Calculated properties

compound	symmetry	functional	result
monoclinic K2CuPd3F12	C2/m, No. 12	r²SCAN+U	field gradient Vzz (K) -0.65 ×10²¹ V/m²; field gradient's asymmetry (K) 0.82; quadrupole coupling size (K) 0.953 MHz; highest NQR line (K) 0.527 MHz; field gradient Vzz (Cu) -18.5 ×10²¹ V/m²; field gradient's asymmetry (Cu) 0.04
cubic SrCaZrTiO6	F-43m, No. 216	r2SCAN	field gradient Vzz (Sr) 0.00 ×10²¹ V/m²; field gradient Vzz (Ca) 0.00 ×10²¹ V/m²; field gradient Vzz (Zr) 0.00 ×10²¹ V/m²; field gradient Vzz (Ti) 0.00 ×10²¹ V/m²; field gradient Vzz (O) 1.02 ×10²¹ V/m²; field gradient's asymmetry (O) 0.64
Sr6ON2F3	C2/m	r2SCAN	field gradient Vzz (O) -0.96 ×10²¹ V/m²; field gradient's asymmetry (O) 0.84; quadrupole coupling size (O) 0.596 MHz; highest NQR line (O) 0.162 MHz; field gradient Vzz (N) 0.69 ×10²¹ V/m²; field gradient's asymmetry (N) 0.74
monoclinic Hf3CuSi3	C2/m, No. 12	r2SCAN	field gradient Vzz (Cu) 2.32 ×10²¹ V/m²; field gradient's asymmetry (Cu) 0.91; quadrupole coupling size (Cu) 12.3 MHz; highest NQR line (Cu) 6.97 MHz
trigonal KLiFe2Br8	P-3, No. 147	r²SCAN+U+rVV10	field gradient Vzz (K) -0.146 ×10²¹ V/m²; field gradient's asymmetry (K) 0.11; quadrupole coupling size (K) 0.213 MHz; highest NQR line (K) 0.107 MHz; field gradient Vzz (Li) 0.00 ×10²¹ V/m²; field gradient Vzz (Fe) 0.143 ×10²¹ V/m²
rhombohedral Rb3La3NpS8	R-3m, No. 166	r²SCAN+rVV10	field gradient Vzz (Rb) -4.88 ×10²¹ V/m²; field gradient's asymmetry (Rb) 0.20; quadrupole coupling size (Rb) 15.8 MHz; highest NQR line (Rb) 7.93 MHz; field gradient Vzz (La) 8.12 ×10²¹ V/m²; field gradient's asymmetry (La) 0.21
NiAl12	Im-3	r2SCAN	field gradient Vzz (Ni) 0.00 ×10²¹ V/m²; field gradient Vzz (Al) 0.40 ×10²¹ V/m²; field gradient's asymmetry (Al) 0.66; quadrupole coupling size (Al) 1.42 MHz; highest NQR line (Al) 0.399 MHz
tetragonal Ba3Sc2S6	I4/mmm, No. 139	r²SCAN+rVV10	field gradient Vzz (Sc) 2.88 ×10²¹ V/m²; field gradient's asymmetry (Sc) 0.00; quadrupole coupling size (Sc) 15.3 MHz; highest NQR line (Sc) 3.29 MHz
monoclinic CuMnFeTe3	P21/m, No. 11	r²SCAN+rVV10	field gradient Vzz (Cu) -1.07 ×10²¹ V/m²; field gradient's asymmetry (Cu) 0.76; quadrupole coupling size (Cu) 5.70 MHz; highest NQR line (Cu) 3.11 MHz; field gradient Vzz (Mn) -1.57 ×10²¹ V/m²; field gradient's asymmetry (Mn) 0.13
tetragonal BaMnGa2Ge	P4/mmm, No. 123	r2SCAN	field gradient Vzz (Ba) 0.46 ×10²¹ V/m²; field gradient's asymmetry (Ba) 0.00; quadrupole coupling size (Ba) 2.65 MHz; highest NQR line (Ba) 1.32 MHz; field gradient Vzz (Mn) 1.02 ×10²¹ V/m²; field gradient's asymmetry (Mn) 0.00
KCaMoCl6	P-31c	r²SCAN+U+rVV10	field gradient Vzz (Cl) 10.1 ×10²¹ V/m²; field gradient's asymmetry (Cl) 0.45; quadrupole coupling size (Cl) 19.9 MHz; highest NQR line (Cl) 10.3 MHz
Sc3RhGa3Sn2	P-62m	r2SCAN	field gradient Vzz (Ga) -9.06 ×10²¹ V/m²; field gradient's asymmetry (Ga) 0.04; quadrupole coupling size (Ga) 37.5 MHz; highest NQR line (Ga) 18.7 MHz; field gradient Vzz (Sn) -13.3 ×10²¹ V/m²; field gradient's asymmetry (Sn) 0.00
rhombohedral BaSrSeS	R3m, No. 160	r²SCAN+rVV10	field gradient Vzz (Ba) -2.20 ×10²¹ V/m²; field gradient's asymmetry (Ba) 0.00; quadrupole coupling size (Ba) 12.5 MHz; highest NQR line (Ba) 6.27 MHz; field gradient Vzz (Sr) 0.99 ×10²¹ V/m²; field gradient's asymmetry (Sr) 0.00
tetragonal La2Rh2Cd	P4/mbm, No. 127	r2SCAN	field gradient Vzz (Cd) 11.2 ×10²¹ V/m²; field gradient's asymmetry (Cd) 0.00
rhombohedral Cd2MnPuO6	R-3, No. 148	r²SCAN+U	field gradient Vzz (O) 5.25 ×10²¹ V/m²; field gradient's asymmetry (O) 0.93; quadrupole coupling size (O) 3.25 MHz; highest NQR line (O) 0.870 MHz
Sc5HfN4	C2/m	r2SCAN	field gradient Vzz (Hf) -4.41 ×10²¹ V/m²; field gradient's asymmetry (Hf) 0.33; quadrupole coupling size (Hf) 360 MHz; highest NQR line (Hf) 76.2 MHz